Simulation summary

monoclinic Sr5SeS3Te (No. 8)
functional: AM05
remark: doubtful: it includes the strain energy of another functional's geometry
ΔH_mix relative to Sr5Se4Te (I4/m) and Sr5S4Te (I4/m): 3.089 meV per atom